DFT-PBEsol gives the band of the O-H stretch of hydrogen-bonded OH bonded to Hf and Si (one mode per cell) at the reacting site before the step O-HfCl3* + H2 → O-HfHCl2* + HCl (earlier: HfCl4 binds at O-H and loses Cl as HCl) on α-cristobalite SiO2(101) slab bearing 4.9 single silanols (≡Si-OH) per square nanometer of surface (cell area 1.6 nm²) (remark: such values missed their lab check in r2SCAN+rVV10) a harmonic normal-mode frequency of 3267 cm^-1.
rev-vdW-DF2 predicts that the band of the N-C stretch of CH2 bonded to C and N (mixed with the C-C stretch of CH3 bonded to C; wag of NH2 bonded to Hf and Si; the lower in wavenumber of 2 such; one mode per cell) at the reacting site after the step N-H* + Hf(NEtMe)4 → N-Hf(NEtMe)3* + HNEtMe on Si(100)-(2×1), with one NH2 and one H on each dimer, and every NH2 on the same side of the row (1.2 nm² cell) (remark: the product may have lower forms) has a harmonic normal-mode frequency of 853 cm^-1.